compound & space group & theory & remark & ΔH_mix relative to In2GaAs3 (Cc) and Al2GaAs3 (Cc) [meV atom⁻¹] \\
\hline
aluminum indium gallium arsenide Al3InGa2As6 & No. 1 & LAK & doubtful: it includes the strain energy of another functional's geometry & 7.185 \\